compound; symmetry; functional; formation energy from the elements [eV atom⁻¹]
RbLi2P; R-3m; PBEsol+D3(BJ); -0.57